Calculations on InBC [P-6m2] with PBE yield an E_form of 0.43 eV atom⁻¹.
Calculations on Ta3CB2 [Amm2] with r²SCAN yield an atomic volume of 12.0 Å3/atom.
Calculations on Co3NiSi8 [Pmmm] with PBE yield an atomic volume of 12.9 Å3/atom.
Calculations on ordered CdS0.5Te0.5 [R3m] with PBE yield an atomic volume of 31.2 Å3/atom.